Crystal; Symmetry; Case; Functional; Remark; Result
Zr2Cu2P3; P-1; As substituting for P (next to 4 Cu and 3 Zr), 1 in 12; HSE06 hybrid DFT; -; density of states within about 0.4 eV of the Fermi level 0.284 states/eV per atom
Cs3K3Te2SSe3; R3; -; GGA-PBEsol; doubtful; hole mass (harmonic mean over directions) 2.358 m_e
trigonal Cu2Ga2ScY; P-3m1; Zr replacing Sc, substituted fraction x = 1/6; r2SCAN meta-GGA; -; substitution energy 0.26 eV
tetragonal Al4Si (001) surface; I4/m; 14.1 Å slab; HSE06 hybrid DFT; doubtful: it includes the strain energy of another functional's geometry; surface energy 0.89 J/m2
Ti2Pt2GaSb; I-42d; Sc substituting for Ti, 1 in 8; HSE06 hybrid DFT; -; "theoretical widest gap near the Fermi level 1.243 eV; theoretical gap between filled and empty levels 0.000 eV"
tetragonal B2CoFe2; P4/mbm; -; GGA-PBEsol; -; "lattice constant a 5.388 Å; lattice constant c 2.845 Å; density 7.729 g/cm³; mean distance to the nearest neighbour 2.017 Å; shortest distance between two atoms 1.842 Å"
cubic LaO (lanthanum monoxide); I-43m; (001) surface plane, 11.1 Å slab; HSEsol; -; density of states within about 0.2 eV of the Fermi level 0.389 states/eV per atom
InSnSe3; P-1; (001) surface, 21.6 Å film; DFT-LDA; -; density of states within about 0.2 eV of the Fermi level 0.236 states/eV per atom
tetragonal BGe2Ru2Sr; P4/mmm; neutral vacancy on the B sublattice, 24-atom supercell; r2SCAN meta-GGA; -; "mean outward shift of the defect site's first shell of neighbours 0.108 Å; largest shift of a host atom 0.108 Å"
inverse Heusler AlCoMn2; -; Hf replacing Al, substituted fraction x = 1/8; PBEsol+DMFT; -; "largest lasting moment of a d shell in the paramagnet 2.553 μB; largest instantaneous moment of a d shell 2.970 μB"
rhombohedral Bi2Ge2S2Te3; R3m; P replacing S (next to 3 Bi), substituted fraction x = 1/8; r2SCAN+rVV10; doubtful; "net spin moment of the cell 0.488 μB; largest spin moment on one atom 0.076 μB"
TiAg2; P6/mmm; (10-11) surface, 8.9 Å film; HISS; -; work function 4.14 eV
Sc3Pd2In3; P-62m; Zn substituting for In, 1 in 9; r2SCAN meta-GGA; -; "lattice constant a 7.405 Å; lattice constant c 3.380 Å; mean distance from the doped site to its 12 nearest neighbours 3.085 Å; change in volume per atom -1.131 %"
tetragonal C2TaTi; P4mm; -; r2SCAN meta-GGA; -; density of states within about 0.4 eV of the Fermi level 0.271 states/eV per atom
Pt3Si; Pnma; (001) surface, 5.5 Å film; r2SCAN meta-GGA; -; "mean distance to the nearest neighbour 2.307 Å; distance between the film's outermost nuclei 4.095 Å; shortest distance between two atoms 2.275 Å"
ε-indium monoselenide; -; Pd replacing Se (site 1 of 2), substituted fraction x = 1/16; PET-OMat-S (machine-learned potential); doubtful: it includes the strain energy of another functional's geometry; substitution energy 1.65 eV